At the rev-vdW-DF2 level, the reaction Ni(s) + N2O(g) → NiO(s) + N2(g) (remark: not checked against measurements) shows an electronic reaction energy of -1.77 eV, a reaction free energy with each gas at 1 bar (200 °C) of -1.77 eV, a reaction free energy with each gas at 1 bar (300 °C) of -1.76 eV and a reaction free energy with each gas at 1 bar (400 °C) of -1.76 eV.
At the optB88-vdW//rev-vdW-DF2 level, the reaction 13 Al(C2H5)3(g) + 5 Ni(CH2CHCH2)2(g) → Ni5Al3(s) + 10 Al(CH2CHCH2)(C2H5)2(g) + 19/2 C2H4(g) + 19/2 C2H6(g) (remark: this method missed its lab check, putting depositions too far uphill) shows an electronic reaction energy of -7.37 eV, a reaction free energy with each gas at 1 bar (200 °C) of -13.68 eV, a reaction free energy with each gas at 1 bar (300 °C) of -14.96 eV and a reaction free energy with each gas at 1 bar (400 °C) of -16.18 eV.
At the RPBE//rev-vdW-DF2 level, the reaction WH2Cp2(g) + 10 O2(g) → W(s) + 10 CO2(g) + 6 H2(g) (remark: this method missed its lab check, putting depositions too far uphill) shows an electronic reaction energy of -40.53 eV, a reaction free energy with each gas at 1 bar (200 °C) of -43.79 eV, a reaction free energy with each gas at 1 bar (300 °C) of -44.34 eV and a reaction free energy with each gas at 1 bar (400 °C) of -44.91 eV.
According to r2SCAN+rVV10//rev-vdW-DF2, the reaction Ti(C6H6)2(g) + Si2H6(g) → TiSi2(s) + C6H6(g) + 3 C2H2(g) + 3 H2(g) (remark: this method missed its lab check, putting depositions too far uphill) has an electronic reaction energy of 5.52 eV, a reaction free energy with each gas at 1 bar (200 °C) of 1.88 eV, a reaction free energy with each gas at 1 bar (300 °C) of 1.19 eV and a reaction free energy with each gas at 1 bar (400 °C) of 0.50 eV.
According to optB88-vdW//rev-vdW-DF2, the reaction Ni(EtCp)2(g) + 5 CH3CH2OH(g) → Ni(s) + 5 CH3CHO(g) + 7 C2H4(g) (remark: this method missed its lab check, putting depositions too far uphill) has an electronic reaction energy of 5.35 eV, a reaction free energy with each gas at 1 bar (200 °C) of -0.26 eV, a reaction free energy with each gas at 1 bar (300 °C) of -1.26 eV and a reaction free energy with each gas at 1 bar (400 °C) of -2.25 eV.
According to RPBE//rev-vdW-DF2, the reaction MoCp2Cl2(g) + 2 CH3CH(CH3)OH(g) → Mo(s) + 2 CpH(g) + 2 CH3C(CH3)O(g) + 2 HCl(g) (remark: this method missed its lab check, putting depositions too far uphill) has an electronic reaction energy of 1.62 eV, a reaction free energy with each gas at 1 bar (200 °C) of -1.24 eV, a reaction free energy with each gas at 1 bar (300 °C) of -1.75 eV and a reaction free energy with each gas at 1 bar (400 °C) of -2.25 eV.
At the r2SCAN+rVV10//rev-vdW-DF2 level, the reaction Rh(EtCp)(cod)(g) + 30 HCOOH(g) → Rh(s) + 45 CO(g) + 51/2 H2(g) + 15 H2O(g) (cod: 1,5-cyclooctadiene) (remark: this method missed its lab check, putting depositions too far uphill) shows an electronic reaction energy of 53.71 eV, a reaction free energy with each gas at 1 bar (200 °C) of 8.84 eV, a reaction free energy with each gas at 1 bar (300 °C) of 1.11 eV and a reaction free energy with each gas at 1 bar (400 °C) of -6.64 eV.
According to RPBE//rev-vdW-DF2, the reaction W(s) + Si2H6(g) → WSi2(s) + 3 H2(g) (remark: not checked against measurements) has an electronic reaction energy of -1.04 eV, a reaction free energy with each gas at 1 bar (200 °C) of -2.00 eV, a reaction free energy with each gas at 1 bar (300 °C) of -2.17 eV and a reaction free energy with each gas at 1 bar (400 °C) of -2.35 eV.
According to RPBE//rev-vdW-DF2, the reaction Ir(EtCp)(chd)(g) + 9/2 CH3OH(g) → Ir(s) + 13/2 C2H4(g) + 9/2 HCHO(g) (chd: 1,3-cyclohexadiene) (remark: this method missed its lab check, putting depositions too far uphill) has an electronic reaction energy of 4.76 eV, a reaction free energy with each gas at 1 bar (200 °C) of -0.42 eV, a reaction free energy with each gas at 1 bar (300 °C) of -1.33 eV and a reaction free energy with each gas at 1 bar (400 °C) of -2.24 eV.
According to RPBE//rev-vdW-DF2, the reaction 5 Ti(C6H6)2(g) + 3 SiH3CH3(g) → Ti5Si3(s) + 10 C6H6(g) + 3/2 C2H4(g) + 6 H2(g) (remark: this method missed its lab check, putting depositions too far uphill) has an electronic reaction energy of -5.61 eV, a reaction free energy with each gas at 1 bar (200 °C) of -11.50 eV, a reaction free energy with each gas at 1 bar (300 °C) of -12.65 eV and a reaction free energy with each gas at 1 bar (400 °C) of -13.80 eV.
At the optB88-vdW//rev-vdW-DF2 level, the reaction Ru(CH2CHCHCH2)(CO)3(g) + 3/8 (CH3)3CNH2(g) → Ru(s) + 11/8 CH2CHCHCH2(g) + 3/8 CH3CCH(g) + 3/2 CO2(g) + 3/8 HCN(g) (remark: this method missed its lab check, putting depositions too far uphill) shows an electronic reaction energy of 1.33 eV, a reaction free energy with each gas at 1 bar (200 °C) of -0.33 eV, a reaction free energy with each gas at 1 bar (300 °C) of -0.65 eV and a reaction free energy with each gas at 1 bar (400 °C) of -0.97 eV.
At the rev-vdW-DF2 level, the reaction Co(acac)2(g) + 2/3 Si3H8(g) → CoSi2(s) + 6/5 CH2CCCCH2(g) + 4 CO(g) + 109/15 H2(g) (acac: acetylacetonate) (remark: this method missed its lab check, putting depositions too far uphill) shows an electronic reaction energy of 8.70 eV, a reaction free energy with each gas at 1 bar (200 °C) of 0.18 eV, a reaction free energy with each gas at 1 bar (300 °C) of -1.29 eV and a reaction free energy with each gas at 1 bar (400 °C) of -2.76 eV.
According to rev-vdW-DF2, the reaction Mo((CH3)3CN)2(N(CH3)2)2(g) + 2 SiH4(g) → MoSi2(s) + 2 (CH3)3CNH2(g) + 2 CH3NCH2(g) + 3 H2(g) (remark: this method missed its lab check, putting depositions too far uphill) has an electronic reaction energy of -0.92 eV, a reaction free energy with each gas at 1 bar (200 °C) of -3.45 eV, a reaction free energy with each gas at 1 bar (300 °C) of -3.96 eV and a reaction free energy with each gas at 1 bar (400 °C) of -4.48 eV.
At the r2SCAN+rVV10//rev-vdW-DF2 level, the reaction Mo(N(CH3)2)4(g) + 5 NH3(g) → MoN(s) + 8 HCN(g) + 31/2 H2(g) (remark: this method missed its lab check, putting depositions too far uphill) shows an electronic reaction energy of 18.27 eV, a reaction free energy with each gas at 1 bar (200 °C) of 3.62 eV, a reaction free energy with each gas at 1 bar (300 °C) of 1.31 eV and a reaction free energy with each gas at 1 bar (400 °C) of -1.02 eV.
According to RPBE//rev-vdW-DF2, the reaction Sc(N(CH3)2)3(g) + SiH4(g) → ScSi(s) + 3 CH3NCH2(g) + 7/2 H2(g) (remark: this method missed its lab check, putting depositions too far uphill) has an electronic reaction energy of 2.42 eV, a reaction free energy with each gas at 1 bar (200 °C) of -0.88 eV, a reaction free energy with each gas at 1 bar (300 °C) of -1.46 eV and a reaction free energy with each gas at 1 bar (400 °C) of -2.05 eV.
According to r2SCAN+rVV10//rev-vdW-DF2, the reaction Ni(EtCp)2(g) + Si2H6(g) → NiSi2(s) + 2 cyclo[C(CHCH3)CHCHCHCH](g) + 4 H2(g) (remark: this method missed its lab check, putting depositions too far uphill) has an electronic reaction energy of 0.51 eV, a reaction free energy with each gas at 1 bar (200 °C) of -2.18 eV, a reaction free energy with each gas at 1 bar (300 °C) of -2.66 eV and a reaction free energy with each gas at 1 bar (400 °C) of -3.14 eV.